DFT results

Calculations on a surface Si atom (bonded to O and 2 Si, and to C of the adsorbate; 1.4 Å below the adsorbate-free surface's top heavy atom) beside reacted CO (inserted into a surface Si-Si bond) on silicon (100) surface (2×1) whose dimers each carry one hydrogen atom and one OH group, with all the groups on the same side of the row (θ = 0.85 nm⁻²) with r²SCAN on r²SCAN+rVV10 geometries (remark: other products may be lower) yield a ground-state partial charge on Si from Bader analysis of 1.35 e and a QTAIM charge of Si in the presence of the core hole, including the hole's charge of 0.35 e.
Calculations on a surface Si atom (bonded to 3 O, and to O of the adsorbate; 1.5 Å below the adsorbate-free surface's top heavy atom) beside reacted O2 (turned into CH3O2 (with CH3 from the slab, on Si)) on amorphous SiO2 with 4.1 Si-CH3 per nm² (coverage 0.69 per nm²) with r²SCAN on r²SCAN+rVV10 geometries (remark: one small patch, and a learned potential made the glass; other products may be lower) yield a ground-state partial charge on Si from Bader analysis of 3.20 e and a QTAIM charge of Si in the presence of the core hole, including the hole's charge of 3.42 e.
With DFT-r2SCAN, we obtain for a nitrogen–silicon divacancy (V_N–V_Si) in β-Si₃N₄ (charge -1, on the N site with 3 Si at 1.73 Å and the N site with 3 Si at 1.73 to 1.74 Å, atom: Si with 3 N at 1.76 to 1.78 Å, 1.6 Å from the defect) (remark: the vacancy's electrons may be shared out unevenly) a ground-state q_Bader(Si) of 2.23 e and a Δq_Bader(Si) relative to the pristine bulk of -0.85 e.
With r²SCAN on r²SCAN+rVV10 geometries, we obtain for a surface Si atom (bonded to 4 Ni and Si, and to F of the adsorbate; 0.1 Å above the adsorbate-free surface's top heavy atom) beside adsorbed atomic F on clean NiSi(010) (Pnma setting, b the shortest axis) (θ = 0.89 nm⁻²) (remark: the thin slab distorts; the surface is metastable, as it has a lower form) a ground-state partial charge on Si from Bader analysis of 1.06 e and a QTAIM charge of Si in the presence of the core hole, including the hole's charge of 0.41 e.